With r2SCAN+U, we obtain for triclinic cobalt(II) metavanadate a modulus of rigidity (G) of 55 GPa and an E-modulus of 140 GPa.

With r2SCAN+rVV10, we obtain for Ag2HgS3SiTe (Cm, #8) a modulus of rigidity (G) of 15 GPa and an E-modulus of 42 GPa.

Calculations on intermetallic Ti2PtAl (I4/mmm, #139) with r²SCAN yield a modulus of rigidity (G) of 60 GPa and an E-modulus of 159 GPa.

Calculations on B2BaNa4O30Si10Ti2 (P-1, #2) with r²SCAN yield a modulus of rigidity (G) of 52 GPa and an E-modulus of 129 GPa.

Calculations on lanthanum rhodium germanide (La3Rh4Ge4) (Immm, #71) with r²SCAN yield a modulus of rigidity (G) of 44 GPa and an E-modulus of 117 GPa.

Calculations on intermetallic Ti4CoBi2 (I4/mcm, #140) with r²SCAN yield a modulus of rigidity (G) of 55 GPa and an E-modulus of 137 GPa.

Calculations on GeMn5Si2 (Cmcm, #63) with r²SCAN yield a modulus of rigidity (G) of 81 GPa and an E-modulus of 205 GPa.

With r²SCAN, we obtain for yttrium copper silicide (YCu6Si2) (I4/mmm, #139) a modulus of rigidity (G) of 65 GPa and an E-modulus of 168 GPa.

Calculations on Ge3Se2Te (Cmc2_1, #36) with r2SCAN+rVV10 yield a modulus of rigidity (G) of 20 GPa and an E-modulus of 48 GPa.

With GGA-PBEsol, we obtain for hafnium zirconium zinc antimonide (Hf2Zr8ZnSb5) (I422, #97) a modulus of rigidity (G) of 59 GPa and an E-modulus of 154 GPa.

With r²SCAN, we obtain for europium lutetium oxide (EuLu2O4) (Pnma, #62) a modulus of rigidity (G) of 76 GPa and an E-modulus of 191 GPa.

With r2SCAN+rVV10, we obtain for NiGa15Si8Te8 (C2) a modulus of rigidity (G) of 30 GPa and an E-modulus of 76 GPa.

Calculations on intermetallic Cu3In (P6_3/mmc, #194) with r2SCAN+rVV10 yield a modulus of rigidity (G) of 39 GPa and an E-modulus of 108 GPa.

With r2SCAN+rVV10, we obtain for AgAs2PbS5Tl (P-1, #2) a modulus of rigidity (G) of 12 GPa and an E-modulus of 33 GPa.

With r²SCAN, we obtain for intermetallic Ti5NbRh6 (Immm, #71) a modulus of rigidity (G) of 78 GPa and an E-modulus of 208 GPa.

With r²SCAN, we obtain for SbSe4U (C2/m, #12) a modulus of rigidity (G) of 11 GPa and an E-modulus of 29 GPa.

With r²SCAN, we obtain for yttrium indium nitride (YIn3N4) (Cm, #8) a modulus of rigidity (G) of 45 GPa and an E-modulus of 121 GPa.

Calculations on Fe2Lu2NP2 (C2/m, #12) with r²SCAN yield a modulus of rigidity (G) of 62 GPa and an E-modulus of 158 GPa.

With r2SCAN+U, we obtain for titanium vanadium oxide (TiV2O4) (C2/m, #12) a modulus of rigidity (G) of 86 GPa and an E-modulus of 219 GPa.

With DFT-LDA, we obtain for magnesium tantalum nitride (MgTa2N3) (P6_3/mcm, #193) a modulus of rigidity (G) of 227 GPa and an E-modulus of 547 GPa.

With r2SCAN+rVV10, we obtain for strontium platinum silicide (Sr2Pt2Si) (C2/c, #15) a modulus of rigidity (G) of 36 GPa and an E-modulus of 94 GPa.

Calculations on yttrium tantalum nitride (YTaN3) (P2_1/c, #14) with r²SCAN yield a modulus of rigidity (G) of 94 GPa and an E-modulus of 244 GPa.

Calculations on barium yttrium copper telluride (BaYCuTe3) (Cmcm, #63) with r²SCAN yield a modulus of rigidity (G) of 18 GPa and an E-modulus of 48 GPa.

With r²SCAN, we obtain for F5KSbTl (Cmcm, #63) a modulus of rigidity (G) of 11 GPa and an E-modulus of 27 GPa.

With r²SCAN, we obtain for BaCd11 (I41/amd) a modulus of rigidity (G) of 30 GPa and an E-modulus of 77 GPa.

With r²SCAN, we obtain for intermetallic Mg2Ag5In (Pbam, #55) a modulus of rigidity (G) of 27 GPa and an E-modulus of 73 GPa.

Calculations on LiNbO3-type FeScO3 (R3c) with r²SCAN yield a modulus of rigidity (G) of 82 GPa and an E-modulus of 214 GPa.

Calculations on TaNb2W2 (Cmcm) with GGA-PBEsol yield a modulus of rigidity (G) of 68 GPa and an E-modulus of 186 GPa.

Calculations on AgAsRb2S4 (P-1, #2) with r²SCAN yield a modulus of rigidity (G) of 8 GPa and an E-modulus of 21 GPa.

Calculations on calcium tin fluoride (CaSnF6) (Fm-3m, #225) with r2SCAN+rVV10 yield a modulus of rigidity (G) of 25 GPa and an E-modulus of 67 GPa.

Calculations on samarium palladium germanide (Sm3Pd2Ge3) (Cmcm, #63) with r²SCAN yield a modulus of rigidity (G) of 50 GPa and an E-modulus of 126 GPa.

Calculations on GeN3P (P2_1, #4) with r²SCAN yield a modulus of rigidity (G) of 95 GPa and an E-modulus of 225 GPa.